tetragonal Mo1 Sn1 W1 [#139]
functional: HSE06
lowest zone-center optical phonon frequency (negative if imaginary): 66.24 cm⁻¹

monoclinic Br1 Cl1 I4 Lu2 [#6]
functional: PET-OMat-S+D3(BJ) (machine-learned potential)
ΔEf: -1.9 eV atom⁻¹

hexagonal H1 Te1 Y1 [#187]
functional: HSE06
computed lowest direct band-gap energy E_dir: 2.265 eV

orthorhombic Ge1 Mo1 Si1 Ti1 [#25]
functional: PET-OMAD-S (machine-learned potential)
bulk modulus B: 144 GPa

KLa2NbO6 [C2/m], -1% biaxial strain in the (001) plane
functional: PBEsol
remark: without LO-TO splitting
highest-frequency Γ mode without LO–TO splitting: 786 cm⁻¹

tetragonal Ca1 Ga2 Pd1 Si1 [#107]
functional: PET-OMat-S (machine-learned potential)
mean atomic volume: 19 A^3/atom

trigonal I2 Sr2 Te1 [#164], -1% biaxial strain in the (0001) plane
functional: HSE06+D3
lowest zone-center optical phonon frequency (negative if imaginary): 42.66 cm⁻¹

K5AuSb2 [R-3m]
functional: r2SCAN
remark: without LO-TO splitting
highest-frequency Γ mode without LO–TO splitting: 169 cm⁻¹